Computed values

HfZr2SiC4 [P3m1], +0.75% biaxial strain in the (11-20) plane by GGA-PBEsol (remark: without LO-TO splitting) → maximum zone-center phonon frequency (no LO-TO splitting) 740 cm-1
InSbS4 [P2/m], -0.5% uniaxial strain along [010] by rVV10 → lowest zone-centre optic mode frequency (negative when imaginary) 64.22 cm-1
Hf3Zn2In [P4/mmm] by r²SCAN → lowest zone-centre optic mode frequency (negative when imaginary) 63.57 cm-1
BaSrPtI [P2_1/m] by r²SCAN → transverse sound velocity v_t of the polycrystalline aggregate 1.395 km/s, Debye temperature Θ_D from the average sound velocity 141.5 K
Rb2AgRhH6 [P-3m1] by PET-MAD-S 1.6 (machine-learned potential) → heat of formation -0.30 eV per atom
Ti2NiAu [P4mm] by HSE → calculated energy gap 0.00 eV
TaAu [P4/nmm] by LDA → heat of formation -0.11 eV per atom
Ag2InBS4 [I-4], +3% biaxial strain in the (001) plane by QSGW → calculated energy gap 2.73 eV
BiIn2SbTe6 [Pm], +1.5% biaxial strain in the (001) plane by HSE06+D3(BJ) → calculated energy gap 0.47 eV
LaCoPt2Al2 [Cccm] by GGA-PBEsol → arithmetic mean of the Voigt and Reuss shear moduli 76.68 GPa, Hill-averaged Young's modulus 196.8 GPa, largest normal-mode wavenumber at the simulation cell's Brillouin-zone center 414.0 cm-1, Poisson's ratio from the Hill-averaged bulk and shear moduli 0.283, polycrystalline longitudinal elastic wave velocity v_l 4.915 km/s, transverse sound velocity v_t of the polycrystalline aggregate 2.702 km/s
Sr2Au3Ge [R-3m], -1.5% biaxial strain in the (0001) plane by LDA → DOS near E_F (about ±0.2 eV) 0.431 states/eV per atom
Cu3Al [P6_3/mmc] by GGA-PBEsol → volume 12.0 Å³/atom
HfZr3O8 [P1] by GGA-PBEsol → volume 11.2 Å³/atom
Mg2CuAlSe4 [I-42m] by HSE → calculated energy gap 2.72 eV
HfTi2Ru3Al6 [Imm2] by GGA-PBEsol → bulk modulus K 169 GPa
Lu2Pt2Al [Immm], on the lattice of Lu2Ni2Al by GGA-PBEsol → calculated energy gap 0.00 eV
Ga3AlN3As [P3m1] by HSE → volume 13.6 Å³/atom
KNa2Au3SbP [R3m] by SCAN → heat of formation -0.54 eV per atom
BaSrZn4 [Imm2] by r²SCAN → ρ(300 K) 75.0 μΩ·cm
Ge2C3 [I-4m2] by GGA-PBEsol → volume 10.6 Å³/atom
ZrRuNiSi2 [I-4m2] by HSE → DOS near E_F (about ±0.2 eV) 0.340 states/eV per atom
HfV2WO10 [P4] by HSE (remark: without LO-TO splitting) → maximum zone-center phonon frequency (no LO-TO splitting) 1037 cm-1
Mg3Cu2In [P4/mmm] by HSE → calculated energy gap 0.00 eV
BaSrAl4O8 [P-31m] by PBEsol+D3 → calculated energy gap 4.38 eV
Mg4TeSe3 [Pm-3m], +2% biaxial strain in the (111) plane by PET-OMat-S (machine-learned potential) → volume 23.1 Å³/atom
GaAlNP [P3m1], -1.5% uniaxial strain along [11-20] by SevenNet-l3i5 (machine-learned potential) → E_strain 1.063 meV per atom, uniaxial stress (tension positive) -1.454 GPa
Fr2Rb3KH6 [Cm] by GGA-PBEsol → transverse sound velocity v_t of the polycrystalline aggregate 1.508 km/s, Debye temperature Θ_D from the average sound velocity 164.6 K, orientationally averaged effective hole mass (harmonic average) 0.672 m_0
Si3C [C2/m], +1.5% biaxial strain in the (001) plane, other dimensions held by GFN1-xTB (tight binding) → DOS near E_F (about ±0.2 eV) 0.310 states/eV per atom, E_strain 5.491 meV per atom, average in-plane normal stress (+ tensile, − compressive) 3.538 GPa
CuPt-ordered GaAlAs2 by GFN1-xTB (tight binding) → volume 22.8 Å³/atom
Ag3Pd [I4/mmm] by PET-OMat-S (machine-learned potential) → lowest zone-centre optic mode frequency (negative when imaginary) 113.8 cm-1
InB4N5 [Imm2] by r²SCAN+SOC → calculated energy gap 2.36 eV
KAgZnSeS [P-1] by r²SCAN → volume 25.7 Å³/atom